compound & space group & case & theory & result & experimental value \\
\hline
Sc4IrAu2Zn & R-3m & on the lattice of Sc4IrCu2Zn & BEEF-vdW & DOS near E$_F$ (about ±0.2 eV) 0.753 states/eV per atom & - \\
Mo$_4$Ir$_2$PtAg & Pmm2 & +1.5% biaxial strain in the (001) plane & r2SCAN meta-GGA & DOS near E$_F$ (about ±0.2 eV) 0.558 states/eV per atom; E$_{strain}$ 11.60 meV atom⁻¹; average of the two in-plane principal stresses (tension taken as positive) 8.151 GPa & - \\
Mn$_4$NiIr$_3$ & I4/mmm & - & DFT (PBEsol) & DOS near E$_F$ (about ±0.2 eV) 0.942 states/eV per atom; spin polarization around the Fermi energy 25.57 %; maximum local spin moment 3.306 μ_B; MAE per atom (> 0 for easy axis) -0.318 meV atom⁻¹; E$_{MCA}$/V (easy axis positive) -3.879 MJ/m³; μ$_{orb}$ of the most magnetic element 0.071 μ_B & - \\
Ti$_4$MnAu$_3$ & P4/mmm & on the lattice of Ti4MnCu3 & r2SCAN meta-GGA & DOS near E$_F$ (about ±0.2 eV) 0.799 states/eV per atom; spin polarization around the Fermi energy 16.59 %; maximum local spin moment 0.901 μ_B & - \\
NiCo & Pm-3m & - & PBEsol+SOC & DOS near E$_F$ (about ±0.2 eV) 1.711 states/eV per atom; maximum local spin moment 1.652 μ_B; magnitude of the largest atomic orbital magnetic moment 0.099 μ_B & NiCo (Fm-3m): ordered moment 1.8 μB (for Co, neutron diffraction) \\
cubic perovskite LaCuO$_3$ & - & - & HSE12s & DOS near E$_F$ (about ±0.2 eV) 0.173 states/eV per atom & - \\
BaIrPtO6 & P312 & -0.5% biaxial strain in the (0001) plane & OFR2 & DOS near E$_F$ (about ±0.2 eV) 0.362 states/eV per atom; spin polarization around the Fermi energy -0.58 %; maximum local spin moment 1.151 μ_B; E$_{strain}$ 0.410 meV atom⁻¹; average of the two in-plane principal stresses (tension taken as positive) -0.932 GPa & - \\
CaAgSe$_2$ & P4/mmm & - & BLYP & DOS near E$_F$ (about ±0.2 eV) 0.388 states/eV per atom; ⟨v$_F$⟩ 5.940 10⁵ m/s & - \\
Ni$_3$Fe & I4/mmm & on the lattice of Ni3Sn & HSE06 hybrid DFT & DOS near E$_F$ (about ±0.2 eV) 0.314 states/eV per atom; spin polarization around the Fermi energy -27.36 %; maximum local spin moment 3.533 μ_B & unstrained Ni3Fe (Cu3Au type, Pm-3m): ordered moment 2.99 μB (for Fe, ordered state) \\
Cu2TiN2 & P-3m1 & - & HISS & DOS near E$_F$ (about ±0.2 eV) 0.100 states/eV per atom; modulus of rigidity (Hill average) 100.4 GPa; Hill Young's modulus E$_H$ 253.8 GPa; stiffness matrix element C11 394.3 GPa; stiffness matrix element C12 112.8 GPa; stiffness matrix element C13 123.2 GPa & - \\
FeNi$_5$ & P-62m & - & MS-B86bl & DOS near E$_F$ (about ±0.2 eV) 0.898 states/eV per atom; spin polarization around the Fermi energy -65.74 %; maximum local spin moment 2.959 μ_B & - \\
Cs$_2$CrClBr$_5$ & I4mm & -2.4% biaxial strain in the (001) plane & AM05 & DOS near E$_F$ (about ±0.2 eV) 0.836 states/eV per atom; spin polarization around the Fermi energy 74.50 %; maximum local spin moment 2.474 μ_B & - \\